Simulation summary

Formula; System; Theory; Remark; Smallest bond length d(Ir–Ir) [Å]; Longest Ir-Ir bond distance [Å]; Surface–adsorbate Ir–C bond length [Å]
pristine Ir(111); "surface Ir atom (bonded to 9 Ir, and to C of the adsorbate; 0.1 Å above the adsorbate-free surface's top heavy atom; one of 2 alike) beside intact adsorbed RuCp2, at a coverage of 0.98/nm²"; r²SCAN+rVV10; "partly dissociated, with a bond stretched by over 18%; at best metastable, as a reacted form is lower"; 2.67; 2.81; 2.10